| Compound | experiment | Method | Remark | Electron mobility in the ab plane at 300 K [cm2/V·s] |
|---|---|---|---|---|
| 2H-SiC | SiC (4H, P63mc): electron mobility = 1000 cm²/(V s) (in the basal plane) | PBEsol on HSE06 bands + spin-orbit coupling | doubtful | 1313 |